Calculated properties

We ran r²SCAN on Hf<sub>2</sub>BeAl<sub>3</sub> (R-3m, rhombohedral) and found that its D<sub>calc</sub> is 7.70 g cm⁻³, its E<sub>compound</sub> − E<sub>competing</sub> phases is -4 meV/atom, its cohesive energy (E<sub>coh</sub>) is 5.00 eV per atom and its density of states at the Fermi level is 0.31 per eV per atom.

When FeCo<sub>3</sub> (P4/mmm, tetragonal) is calculated with r²SCAN, the D<sub>calc</sub> is 8.63 g cm⁻³, the E<sub>compound</sub> − E<sub>competing</sub> phases is 14 meV/atom, the cohesive energy (E<sub>coh</sub>) is 4.81 eV per atom and the density of states at the Fermi level is 0.72 per eV per atom.

As measured, Ba2PbO4 (I4/mmm) has a density of 7.34 g/cm³ (tetragonal). When K2NiF4-type Ba<sub>2</sub>PbO<sub>4</sub> is calculated with r²SCAN, the D<sub>calc</sub> is 7.29 g cm⁻³, the E<sub>compound</sub> − E<sub>competing</sub> phases is -29 meV/atom and the cohesive energy (E<sub>coh</sub>) is 4.82 eV per atom.

We ran r²SCAN on Al(CO<sub>3</sub>)F (P-6, hexagonal) and found that its D<sub>calc</sub> is 2.36 g cm⁻³, its E<sub>compound</sub> − E<sub>competing</sub> phases is 28 meV/atom and its cohesive energy (E<sub>coh</sub>) is 5.87 eV per atom.